Task: estimate the r²SCAN+rVV10 result for Rb3Ce2MgSe6 (space group C2/m).
Answer: orbital-resolved DOS at EF for Ce 5d (eV⁻¹ per Ce atom) 0.004, orbital-resolved DOS at EF for Ce 4f (eV⁻¹ per Ce atom) 5.41 and orbital-resolved DOS at EF for Se 4p (eV⁻¹ per Se atom) 0.003

Q: What does DFT (r2SCAN) give for CmCr2B6 (space group Immm)?
A: The N_6d(EF) of curium in states/(eV·Cm atom) is 0.17, the N_5f(EF) of curium in states/(eV·Cm atom) is 0.20, the orbital-resolved DOS at EF for Cr 3d (eV⁻¹ per Cr atom) is 0.97 and the orbital-resolved DOS at EF for B 2p (eV⁻¹ per B atom) is 0.098.

Q: What does DFT (r2SCAN) give for MnRh8Pt2 (space group C2/m)?
A: The orbital-resolved DOS at EF for Mn 3d (eV⁻¹ per Mn atom) is 0.64, the orbital-resolved DOS at EF for Rh 4d (eV⁻¹ per Rh atom) is 1.33 and the orbital-resolved DOS at EF for Pt 5d (eV⁻¹ per Pt atom) is 0.94.

Task: estimate the DFT (r2SCAN) result for Y2CP (space group P1).
Answer: orbital-resolved DOS at EF for Y 4d (eV⁻¹ per Y atom) 0.24, orbital-resolved DOS at EF for C 2p (eV⁻¹ per C atom) 0.16 and orbital-resolved DOS at EF for P 3p (eV⁻¹ per P atom) 0.055

Task: estimate the DFT (r2SCAN) result for V3Ni (space group Pm-3n).
Answer: orbital-resolved DOS at EF for V 3d (eV⁻¹ per V atom) 1.01 and orbital-resolved DOS at EF for Ni 3d (eV⁻¹ per Ni atom) 0.54

Q: What does DFT (r2SCAN) give for Ce2AgO2S2 (space group P-3m1)?
A: The orbital-resolved DOS at EF for Ag 4d (eV⁻¹ per Ag atom) is 0.002, the orbital-resolved DOS at EF for Ce 5d (eV⁻¹ per Ce atom) is 0.023, the orbital-resolved DOS at EF for Ce 4f (eV⁻¹ per Ce atom) is 2.30, the orbital-resolved DOS at EF for O 2p (eV⁻¹ per O atom) is 0.027 and the orbital-resolved DOS at EF for S 3p (eV⁻¹ per S atom) is 0.021.

Task: estimate the DFT (r2SCAN) result for Sr2Pd4In3Sb (space group P-4m2).
Answer: orbital-resolved DOS at EF for Sr 4d (eV⁻¹ per Sr atom) 0.32, orbital-resolved DOS at EF for Pd 4d (eV⁻¹ per Pd atom) 0.18, orbital-resolved DOS at EF for In 5s (eV⁻¹ per In atom) 0.078, orbital-resolved DOS at EF for In 5p (eV⁻¹ per In atom) 0.47, orbital-resolved DOS at EF for Sb 5s (eV⁻¹ per Sb atom) 0.047 and orbital-resolved DOS at EF for Sb 5p (eV⁻¹ per Sb atom) 0.32

Task: estimate the DFT (r2SCAN) result for Hf9Re4Si (space group P63/mmc).
Answer: orbital-resolved DOS at EF for Hf 5d (eV⁻¹ per Hf atom) 0.62, orbital-resolved DOS at EF for Re 5d (eV⁻¹ per Re atom) 0.44 and orbital-resolved DOS at EF for Si 3p (eV⁻¹ per Si atom) 0.085

Task: estimate the DFT (r2SCAN) result for LaAu2AlSi (space group P4/nmm).
Answer: orbital-resolved DOS at EF for La 5d (eV⁻¹ per La atom) 0.61, orbital-resolved DOS at EF for La 4f (eV⁻¹ per La atom) 0.093, orbital-resolved DOS at EF for Au 5d (eV⁻¹ per Au atom) 0.088, orbital-resolved DOS at EF for Al 3p (eV⁻¹ per Al atom) 0.28 and orbital-resolved DOS at EF for Si 3p (eV⁻¹ per Si atom) 0.31

Q: What does DFT (r2SCAN) give for Ba3Sn5 (space group Cmcm)?
A: The orbital-resolved DOS at EF for Ba 5d (eV⁻¹ per Ba atom) is 0.51, the orbital-resolved DOS at EF for Sn 5s (eV⁻¹ per Sn atom) is 0.019 and the orbital-resolved DOS at EF for Sn 5p (eV⁻¹ per Sn atom) is 0.38.

Q: What does DFT (r2SCAN) give for CeRu4Sn6 (space group I-42m)?
A: The orbital-resolved DOS at EF for Ce 5d (eV⁻¹ per Ce atom) is 0.29, the orbital-resolved DOS at EF for Ce 4f (eV⁻¹ per Ce atom) is 1.86, the orbital-resolved DOS at EF for Ru 4d (eV⁻¹ per Ru atom) is 0.38, the orbital-resolved DOS at EF for Sn 5s (eV⁻¹ per Sn atom) is 0.013 and the orbital-resolved DOS at EF for Sn 5p (eV⁻¹ per Sn atom) is 0.18.

Q: What does r²SCAN+rVV10 give for LaSb3 (space group C2/m)?
A: The orbital-resolved DOS at EF for La 5d (eV⁻¹ per La atom) is 0.35, the orbital-resolved DOS at EF for La 4f (eV⁻¹ per La atom) is 0.11, the orbital-resolved DOS at EF for Sb 5s (eV⁻¹ per Sb atom) is 0.038 and the orbital-resolved DOS at EF for Sb 5p (eV⁻¹ per Sb atom) is 0.27.